First-principles data

formula & system & functional & remark & result \\
\hline
InGaZnO$_4$ (amorphous) & O atom (bonded to 1 In and 2 Ga; 3.12 Å from the defect) at an O vacancy holding two H (charge +2; as one H on metal and a hydroxyl; the missing O was bonded to 2 Ga and 1 Zn; nearest metals Ga at 1.8 Å, Ga at 1.9 Å, Zn at 2.5 Å, Zn at 3.9 Å and Ga at 3.9 Å) & LAK on r2SCAN geometries & such values missed their lab check; a learned potential made the glass & ¹⁷O C_Q 5.17 MHz \\
SiBr$_2$Cl* → SiBr$_2$* + Cl* on C49 TiSi$_2$(021) (Si-terminated, a < c < b setting) & - & optB88-vdW//rev-vdW-DF2 & the same calculation in rev-vdW-DF2 missed its lab check; the saddle has no imaginary mode on a rigid slab; the barrier may be too low, as DFT didn't follow the whole path & transition-state energy relative to the adsorbed reactant 0.42 eV \\
gaseous NtBu⁻ & doublet, anion of: tert-butylnitrene & ωB97X-D3(BJ) & - & Hirshfeld spin population on the C atom not bonded to H 0.06; Hirshfeld ρ$_s$(N) 0.83 \\
initially bare Cu(110), after adsorbing 16.7 Cl per nm² & removal of one surface atom as CuCl(g), 0.72 nm² cell & r2SCAN+rVV10 & not checked against measurements; a rebuilt layer, which a real surface needn't reach; an upper bound & lowest-energy removal cost among the sites examined, any ligands taken off the surface 3.18 eV \\
α-cristobalite SiO$_2$(101) with single silanols (one OH per surface Si) at 4.9 per nm² & reaction In-O-H* + HfCl4 → In-O-HfCl3* + HCl (next cycle's ligand exchange; following O-H* + InMe3 → O-InMe2* + CH4 and then O-InMe2* + H2O → O-InMe(OH)* + CH4 and then O-InMe(OH)* + H2O → O-In(OH)2* + CH4; the grafted In is bonded to one O and one OH of the surface), 1.63 nm² cell & r2SCAN+rVV10 & - & TS distance between the H and Cl atoms that become bonded 1.30 Å; TS distance between the Hf and O atoms that become bonded 1.94 Å; TS bond length of the O–H bond that is cleaved 2.10 Å; TS bond length of the Hf–Cl bond that is cleaved 2.89 Å; lower bound on the magnitude of the imaginary frequency at the transition state 110 cm^-1 \\
dissociative electron attachment to gas-phase MoF$_5$Cl yielding F⁻ and MoF$_4$Cl & - & B2GP-PLYP-D3(BJ)//ωB97X-D3(BJ) & not checked against measurements & minimum energy thermochemically required for the reaction at 0 K 0.13 eV \\
Si(100)(2×1) with two F atoms per dimer (one on each Si) & etch step (*Si)2(*SiF)Si• + HCl(g) → (*Si)2(*SiF)SiCl + H(g) (the dangling bond taking Cl from HCl), 1.18 nm² cell & HSE06-D3(BJ)//r2SCAN+rVV10 & this method missed its lab check on barriers; semilocal DFT tends to lower or remove radicals' barriers & energy barrier from the adsorbed reactants to the transition state 1.01 eV; TS energy relative to isolated reactants 0.71 eV; activation energy of the reverse reaction starting from the adsorbed products 0.35 eV; overall energy barrier (largest increase from any state to a subsequent one, including desorption) 1.01 eV \\
the reaction MoOCl4* → MoOCl3* + Cl* on Mo(110) precovered with 5.3 O per nm² & 1.12 nm² cell & optB88-vdW//rev-vdW-DF2 & the same calculation in rev-vdW-DF2 missed its lab check on clean surfaces' barriers; the layer rearranges into a higher form than its reference, and a lower one may exist; the clean surface's value is doubtful & E$_{TS}$(covered) − E$_{TS}$(clean), both relative to the gas phase 1.17 eV \\
P on S's site in free-standing monolayer 2H-WS2 & - & DFT-HSE06 & such values missed their lab check & transition level ε(-/0) measured from the VBM 0.66 eV; transition level ε(-/0) measured down from the CBM 1.71 eV; (0/-1) transition level referenced to vacuum -5.46 eV \\
gaseous GaH(OH) & name: hydrido(hydroxo)gallium & ωB97M-V//ωB97X-D3(BJ) & - & Ga 4p weight in the excess-electron MO of the relaxed anion 43 %; Ga 4s weight in the excess-electron MO of the relaxed anion 29 %; H 1s weight in the excess-electron MO of the relaxed anion 21 %; r$_{rms}$ of the extra electron's orbital in the relaxed anion 2.0 Å \\
pyridine adsorbed on bare In0.5Ga0.5As(110) & coverage 0.69 per nm², intact & r2SCAN+rVV10 & the alloy is an ordered stand-in & surface deformation energy 0.21 eV; E(adsorbate in adsorbed geometry) − E(relaxed free adsorbate) 0.02 eV; interaction energy of the strained adsorbate and surface in the distortion/interaction analysis -1.55 eV; E$_{ads}$,nl (nonlocal dispersion part of the adsorption energy) -0.32 eV \\
Gd/Ge co-doped Hf$_{0.5}$Zr$_{0.5}$O$_2$ (6.25/3.12 cat.%, antipolar o-phase, Pbca) with 1.56% of its O sites vacant for charge balance & stress-free, one quasi-random Zr15Hf14Gd2GeO63 cell & r2SCAN+rVV10 & - & ECN(Ge) 5.7; mean bond length around Ge 1.921 Å; ECN(O) 3.3; mean bond length around O 2.129 Å \\
3C-carborundum & aluminum substitutional on carbon & G₀W₀@r2SCAN + r2SCAN relaxation energies & a charge may not be stable; an unsure finite-size correction; not converged with the cell's size; not checked against measurements & transition level ε(4+/5+) measured from the VBM 0.06 eV \\
SiO$_2$/4H-SiC structure with polar interfaces & C atom (bonded to 1 F at 1.33 Å and 3 Si at 1.99 to 2.03 Å; bonded to the added F; 0.4 Å into the amorphous SiO2 from the interface at the Si face (0001) of 4H-SiC) at a C dangling bond (backed by three Si, a C adatom over a second-layer C) with added F (charge 0; 1.1 Å into the amorphous SiO2 from the interface at the Si face (0001) of 4H-SiC) in a stack & HSE06 ΔSCF & atoms' shifts narrowly missed their lab check; one small model of the interface & C 1s chemical shift relative to the same atom in the absence of the defect 2.04 eV \\
beta-trisilicon tetranitride & carbon substitutional on silicon paired with a boron substitutional on silicon, charge +1, spin 1, about Cs symmetry, nucleus: N with 3 Si at 1.73 to 1.75 Å, 2.79 Å from the atom with the most spin, mean of 2 alike & DD-PBE0 on HSE06 geometries & - & a$_{iso}$(¹⁴N) 2.38 MHz; axial part b of the ¹⁴N hyperfine interaction (A∥ = a$_{iso}$ + 2b) 1.68 MHz; C$_Q$(¹⁴N) -1.98 MHz; Voronoi spin population of the atom 0.053 electrons \\
gas-phase reaction e + PtBr$_2$(CO) → PtBr(CO) + Br⁺ + 2e & - & ωB97M-V//ωB97X-D3(BJ) & not checked against measurements; includes a large, rough spin-orbit shift & minimum energy thermochemically required for the reaction at 0 K 13.63 eV \\